Calculated properties

HISS run on Zn6Pd3La2 in P-62m finished: calculated band gap = 0.0 eV